According to r2SCAN, the O atom (of those within 4 Å) whose 1s level changes most at an O vacancy (charge 0) in non-crystalline Ga-Zn oxide of metal composition Ga:Zn = 2:1 (remark: such values missed their lab check; a learned potential made the glass; some sites include a lasting rearrangement of the glass) has a 32-site mean of the magnitude of C_Q = eQV_zz/h for O-17 of 4.95 MHz, an unsigned ¹⁷O QCC (C_Q), min. over 32 sites of 2.10 MHz, a maximum magnitude of the ¹⁷O quadrupolar coupling constant C_Q over 32 sites of 7.04 MHz, a ¹⁷O NQCC (C_Q) magnitude scatter (1σ, N = 32 sites) of 1.09 MHz, a ¹⁷O C_Q magnitude (mean of the 11 sites with 2 Ga and 1 Zn neighbors) of 5.33 MHz and a magnitude of the ¹⁷O quadrupole coupling constant C_Q (e²qQ/h), mean of 13 sites bonded to 3 Ga of 5.22 MHz.
At the LAK on r2SCAN geometries level, the O atom (of those within 4 Å) whose 1s level changes most at an O vacancy holding two H (charge 0) in non-crystalline In-Ga oxide of metal composition In:Ga = 3:1 (remark: such values missed their lab check; a learned potential made the glass) shows a 8-site mean of the magnitude of C_Q = eQV_zz/h for O-17 of 3.30 MHz, an unsigned ¹⁷O QCC (C_Q), min. over 8 sites of 1.62 MHz, a maximum magnitude of the ¹⁷O quadrupolar coupling constant C_Q over 8 sites of 5.46 MHz and a ¹⁷O NQCC (C_Q) magnitude scatter (1σ, N = 8 sites) of 1.66 MHz.
At the HSE06 on r2SCAN geometries level, the O atom (of those within 4 Å) whose 1s level changes most at an O vacancy holding one H (charge +1) in non-crystalline In-Zn oxide of metal composition In:Zn = 1:5 (remark: such values missed their lab check; a learned potential made the glass; some sites include a lasting rearrangement of the glass) shows a magnitude of the ¹⁷O quadrupole coupling constant C_Q (e²qQ/h), mean of 5 sites bonded to 4 Zn of 2.45 MHz.
According to r2SCAN, the O atom (of those within 4 Å) whose 1s level changes most at an O vacancy holding two H (charge 0) in non-crystalline Ga-Zn oxide of metal composition Ga:Zn = 1:1 (remark: such values missed their lab check; a learned potential made the glass; some sites include a lasting rearrangement of the glass) has a 8-site mean of the magnitude of C_Q = eQV_zz/h for O-17 of 4.79 MHz, an unsigned ¹⁷O QCC (C_Q), min. over 8 sites of 2.53 MHz, a maximum magnitude of the ¹⁷O quadrupolar coupling constant C_Q over 8 sites of 5.54 MHz and a ¹⁷O NQCC (C_Q) magnitude scatter (1σ, N = 8 sites) of 1.06 MHz.
At the r2SCAN level, the O atom (of those within 4 Å) whose 1s level changes most at an O vacancy (charge +2) in amorphous In-Ga-Zn oxide (In:Ga:Zn = 2:1:1) (remark: such values missed their lab check; a learned potential made the glass; some sites aren't minima in HSE06; some sites include a lasting rearrangement of the glass) shows a 34-site mean of the magnitude of C_Q = eQV_zz/h for O-17 of 3.49 MHz, an unsigned ¹⁷O QCC (C_Q), min. over 34 sites of 0.41 MHz, a maximum magnitude of the ¹⁷O quadrupolar coupling constant C_Q over 34 sites of 6.45 MHz, a ¹⁷O NQCC (C_Q) magnitude scatter (1σ, N = 34 sites) of 1.44 MHz, a ¹⁷O C_Q magnitude (mean of the 4 sites with 2 In and 1 Ga neighbors) of 5.15 MHz and a mean ¹⁷O abs(C_Q), 4 sites bonded to 2 In, 1 Ga and 1 Zn of 2.85 MHz.
At the r2SCAN level, the O atom (of those within 4 Å) whose 1s level changes most at an O vacancy (charge +2) in amorphous In-Ga-Zn oxide (In:Ga:Zn = 1:2:1) (remark: such values missed their lab check; a learned potential made the glass; some sites aren't minima in HSE06; some sites include a lasting rearrangement of the glass) shows a 34-site mean of the magnitude of C_Q = eQV_zz/h for O-17 of 4.23 MHz, an unsigned ¹⁷O QCC (C_Q), min. over 34 sites of 1.32 MHz, a maximum magnitude of the ¹⁷O quadrupolar coupling constant C_Q over 34 sites of 6.62 MHz, a ¹⁷O NQCC (C_Q) magnitude scatter (1σ, N = 34 sites) of 1.49 MHz, a ¹⁷O C_Q magnitude (mean of the 6 sites with 2 Ga and 1 Zn neighbors) of 5.32 MHz and a ¹⁷O C_Q magnitude (mean of the 3 sites with 2 Ga and 2 Zn neighbors) of 3.80 MHz.
At the HSE06 on r2SCAN geometries level, a hydroxyl's O at an O vacancy holding two H (charge +2) in amorphous In-Ga-Zn oxide (In:Ga:Zn = 4:1:1) (remark: such values missed their lab check; a learned potential made the glass; some sites aren't minima in HSE06; some sites include a lasting rearrangement of the glass) shows a 7-site mean of the magnitude of C_Q = eQV_zz/h for O-17 of 5.29 MHz, an unsigned ¹⁷O QCC (C_Q), min. over 7 sites of 3.21 MHz, a maximum magnitude of the ¹⁷O quadrupolar coupling constant C_Q over 7 sites of 6.11 MHz and a ¹⁷O NQCC (C_Q) magnitude scatter (1σ, N = 7 sites) of 1.01 MHz.
According to r2SCAN, the O atom (of those within 4 Å) whose 1s level changes most at an O vacancy (charge 0) in non-crystalline In-Ga oxide of metal composition In:Ga = 1:5 (remark: such values missed their lab check; a learned potential made the glass; some sites include a lasting rearrangement of the glass) has a ¹⁷O C_Q magnitude (mean of the 11 sites with 1 In and 2 Ga neighbors) of 4.88 MHz.
At the LAK on r2SCAN geometries level, the O atom (of those within 4 Å) whose 1s level changes most at an O vacancy holding two H (charge 0) in amorphous In2O3 (remark: such values missed their lab check; a learned potential made the glass; some sites aren't minima in HSE06; some sites include a lasting rearrangement of the glass) shows a 7-site mean of the magnitude of C_Q = eQV_zz/h for O-17 of 3.08 MHz, an unsigned ¹⁷O QCC (C_Q), min. over 7 sites of 1.49 MHz, a maximum magnitude of the ¹⁷O quadrupolar coupling constant C_Q over 7 sites of 5.12 MHz, a ¹⁷O NQCC (C_Q) magnitude scatter (1σ, N = 7 sites) of 1.16 MHz, a magnitude of the ¹⁷O quadrupole coupling constant C_Q (e²qQ/h), mean of 3 sites bonded to 3 In of 3.96 MHz and a magnitude of the ¹⁷O quadrupole coupling constant C_Q (e²qQ/h), mean of 4 sites bonded to 4 In of 2.42 MHz.
At the r2SCAN level, a hydroxyl's O at interstitial H (charge -1; with two electrons trapped on metals) in Ga2O3 with an amorphous structure (remark: such values missed their lab check; a learned potential made the glass; some sites may ionize in a larger cell; most sites include a lasting rearrangement of the glass) shows a 34-site mean of the magnitude of C_Q = eQV_zz/h for O-17 of 6.31 MHz, an unsigned ¹⁷O QCC (C_Q), min. over 34 sites of 3.79 MHz, a maximum magnitude of the ¹⁷O quadrupolar coupling constant C_Q over 34 sites of 8.02 MHz, a ¹⁷O NQCC (C_Q) magnitude scatter (1σ, N = 34 sites) of 1.13 MHz, a magnitude of the ¹⁷O quadrupole coupling constant C_Q (e²qQ/h), mean of 29 sites bonded to 2 Ga of 6.42 MHz and a magnitude of the ¹⁷O quadrupole coupling constant C_Q (e²qQ/h), mean of 3 sites bonded to 3 Ga of 4.90 MHz.
At the r2SCAN level, a hydroxyl's O at interstitial H (charge +1) in non-crystalline In-Zn oxide of metal composition In:Zn = 1:2 (remark: such values missed their lab check; a learned potential made the glass; some sites aren't minima in HSE06; some sites include a lasting rearrangement of the glass) shows a 27-site mean of the magnitude of C_Q = eQV_zz/h for O-17 of 5.03 MHz, an unsigned ¹⁷O QCC (C_Q), min. over 27 sites of 2.27 MHz, a maximum magnitude of the ¹⁷O quadrupolar coupling constant C_Q over 27 sites of 7.16 MHz, a ¹⁷O NQCC (C_Q) magnitude scatter (1σ, N = 27 sites) of 1.35 MHz, a magnitude of the ¹⁷O quadrupole coupling constant C_Q (e²qQ/h), mean of 3 sites bonded to 2 In of 5.55 MHz and a ¹⁷O C_Q magnitude (mean of the 6 sites with 2 In and 1 Zn neighbors) of 5.06 MHz.